DFT results

## silicon (space group Fd-3m, no. 227), interstitial Ga at the perfect 60° dislocation, Burgers vector 1/2⟨110⟩, line along ⟨110⟩, glide plane (111), core structure: glide set, with a 5/7 ring and its core atoms paired along the line, one defect per 15.4 Å of line
r2SCAN results
distance from Ga to its nearest atom (at the core, charge +1): 2.75 Å
Löwdin charge of Ga (at the core, charge +1): 0.08 e
distance of its best site from the core's centre (charge +1): 0.9 Å
excess Voronoi volume of its best site in the clean core (charge +1): 6.6 %